Calculated properties

Task: estimate the DFT-PBEsol result for Rh5Al3 (space group Cmmm).
Answer: wavenumber of the lowest-lying optical phonon at the Brillouin zone centre (negative if imaginary) -40.47 cm^-1

Q: What does MS1 give for L12 Rh3V (-1.2% uniaxial strain along [001])?
A: The electronic density of states near the Fermi level (within about 0.2 eV) is 0.481 states/eV per atom, the ⟨v_F⟩ is 5.302 10⁵ m/s, the energy difference ΔE with respect to the unstrained lattice is 2.841 meV per atom and the σ (uniaxial, tension positive) is -3.905 GPa.

Task: estimate the DFT-r2SCAN result for Na2YSbO4 (space group P2/m).
Answer: density ρ 4.763 g cm⁻³, avg. NN distance r_NN 2.347 angstrom, lattice parameter along the a axis 5.849 angstrom, b-axis lattice constant 3.413 angstrom, length of lattice vector c 5.942 angstrom and lattice angle β of the conventional cell 109.5 °

Q: What does HSEsol give for MgZnO2 (space group I41/amd) (on the lattice of MgNiO2)?
A: The theoretical E_gap is 4.14 eV.
Experimentally, Mg0.5Zn0.5O (alloy) has a band gap of 4.5 eV (film).

Q: What does DFT-PBEsol give for Ti3Co2Ga3 (space group P-62m)?
A: The E_f is -0.54 eV per atom.

Q: What does M11 give for CuS2Y (space group P3m1) (on the lattice of YCuSe2)?
A: The theoretical E_gap is 7.59 eV.

Q: What does WC give for AuNiZr2 (space group P4mm)?
A: The electronic density of states near the Fermi level (within about 0.2 eV) is 0.687 states/eV per atom and the ⟨v_F⟩ is 3.687 10⁵ m/s.

Task: estimate the WC result for ordered Hg0.5Zn0.5Se (space group Cm) (at 1 GPa).
Answer: mean atomic volume 25.8 Å³ per atom

Q: What does DFT-HSE06 give for Rh3Ru (space group Cmmm)?
A: The wavenumber of the lowest-lying optical phonon at the Brillouin zone centre (negative if imaginary) is 127.0 cm^-1.

Q: What does DFT-r2SCAN give for OSn2V6 (space group Fm-3m)?
A: The electronic density of states near the Fermi level (within about 0.2 eV) is 1.359 states/eV per atom.

Q: What does DFT-HSE06 give for MgN4Sc2Sn (space group I-42m)?
A: The incompressibility is 141 GPa.

Q: What does DFT-HSE06 give for calcium indate (space group Cmcm)?
A: The mean atomic volume is 12.6 Å³ per atom.